{"formula": "tetragonal Ca2Rh4GeSb3", "sg": "No. 115", "xc": "r2SCAN meta-GGA", "field gradient Vzz (Ca) [×10²¹ V/m²]": 0.87, "field gradient's asymmetry (Ca)": 0.20, "quadrupole coupling size (Ca) [MHz]": 0.863, "highest NQR line (Ca) [MHz]": 0.184, "field gradient Vzz (Ge) [×10²¹ V/m²]": -8.29, "field gradient's asymmetry (Ge)": 0.00}
{"formula": "tetragonal ordered AgIn0.5Al0.5", "sg": "No. 123", "xc": "r2SCAN meta-GGA", "wavelength (dip in reflectance) [nm]": 440, "reflectance (dip in reflectance) [%]": 69}